Calculated properties

| crystal | system | functional | remark | result |
|---|---|---|---|---|
| clean TiN(100) | reaction [C6H4N3]* + Mo(CO)6 → [C6H4N3]Mo(CO)5* + CO at a full inhibitor layer of benzotriazole (bound by benzotriazole → C6H4N3* + ½ H2; 5.0 per nm²), 10 Pa gas pressure, 1.78 nm² cell | transition-state theory on rev-vdW-DF2//r2SCAN+rVV10 | not checked against measurements; from a constrained structure, not a true saddle; with estimated vibrations | Arrhenius activation energy of the reaction from the adsorbed state (250 °C) 6.63 eV; log10 of the rate constant of the reaction from the adsorbed state in s⁻¹ (250 °C) -53.3; log10 of the reaction probability per collision (250 °C) -67.8 |
| amorphous HfO₂ surface with an OH density of 6.7 nm⁻² | reaction HfCl4 → HfCl3* + Cl* at a full inhibitor layer of FC6H4NH2 (bound by FC6H4NH2 + OH* → C6H5NF* + H2O; 3.3 per nm²), 10 Pa gas pressure, 1.19 nm² cell | transition-state theory on optB88-vdW//r2SCAN+rVV10 | not checked against measurements; from a constrained structure, not a true saddle; one patch of a glass that a learned potential made; the top may be a constrained point on the way into the layer; the top of the way in, as none of the reaction's own was located; with estimated vibrations | log10 of the rate constant of the reaction from the adsorbed state in s⁻¹ (250 °C) 3.6 |
| bare W(110) | reaction [C5H4N]* + Ru(tmm)(CO)3 → [C5H4N]Ru(tmm)(CO)2* + CO (Ru(tmm)(CO)3 = tricarbonyl(trimethylenemethane)ruthenium) at a full inhibitor layer of pyridine (bound by pyridine → C5H4N* + ½ H2; 4.7 per nm²), less one molecule per cell,, 1.48 nm² cell, gas at 10 Pa | transition-state theory on rev-vdW-DF2//r2SCAN+rVV10 | not checked against measurements; a structure isn't fully relaxed; an upper limit; from a constrained structure, not a true saddle; the true top may be higher; with estimated vibrations | log10 of the rate constant of the reaction from the adsorbed state in s⁻¹ (250 °C) -0.2 |
| clean (0001) facet of Ru | tetrakis(dimethylamido)hafnium adsorbed on a full inhibitor layer of butyl(dimethylamino)dimethylsilane (bound by SiMe2(nBu)(NMe2) → SiC8H20N* + ½ H2; 1.9 per nm²), less one molecule per cell,, 10 Pa gas pressure, 1.57 nm² cell | transition-state theory on r2SCAN+rVV10 | not checked against measurements; the inhibitors move aside, over an unknown barrier; with estimated vibrations | log10 of the equilibrium fractional coverage by the intact molecule, ignoring reactions (250 °C) 0.0 |
| clean (111) facet of Cu | reaction HfCp(OMe)3 → Hf(OMe)3* + C5H5* (HfCp(OMe)3 = (cyclopentadienyl)trimethoxohafnium) at a full inhibitor layer of butanethiol (bound by BuSH → C4H9S* + ½ H2; 6.1 per nm²), 10 Pa gas pressure, 1.48 nm² cell | transition-state theory on rev-vdW-DF2//r2SCAN+rVV10 | not checked against measurements; a structure isn't fully relaxed; a surface atom is drawn up, over an unknown barrier; from a constrained structure, not a true saddle; its electronic state is in doubt; the final products' energy is unknown; with estimated vibrations | log10 of the net rate per site in s⁻¹, ignoring competing reactions (150 °C) -48.7; log10 of the net rate per site in s⁻¹, ignoring competing reactions (250 °C) -40.1; log10 of the net rate per site in s⁻¹, ignoring competing reactions (350 °C) -34.2 |
| amorphous SiO₂ surface with an OH density of 4.1 nm⁻² | reaction O-H* + MoO2Cl2 → O-MoO2Cl* + HCl at a full inhibitor layer of phenylphosphonic acid (bound by PhPO3H2 + OH* → PC6H6O3* + H2O; 3.4 per nm²), 10 Pa gas pressure, 1.45 nm² cell | transition-state theory on HSE06-D3(BJ)//r2SCAN+rVV10 | not checked against measurements; a higher saddle may lie on the way; a surface atom is drawn up, over an unknown barrier; an unconfirmed saddle; one patch of a glass that a learned potential made; the slab has a lower form; with estimated vibrations | log10 of the net rate per site in s⁻¹, ignoring competing reactions (250 °C) -13.4; log10 of the net rate per site in s⁻¹, ignoring competing reactions (400 °C) -10.6; log10 of the net rate per site in s⁻¹, ignoring competing reactions (550 °C) -8.8 |